O-vacancy–F complex near the SiO2/Si0.75Ge0.25(001) interface (Si0.75Ge0.25 strained to Si), distance from interface 1 into the Si0.75Ge0.25: 0.3 Å / HSE06 (remark: one site in one model; this method missed its lab check) / a_iso (29Si, atom with the most spin, q = 0) -401.2 MHz
Si vacancy near the interface in a ZrO2/SiO2/Si(001) stack, site coordinated to 4 Si in the Si layer, 7.2 Å below its upper (001) interface with SiO2 (interface 1) / HSE06 (remark: one site in one model; this method missed its lab check) / a_iso (29Si, atom with the most spin, q = +1) -297.1 MHz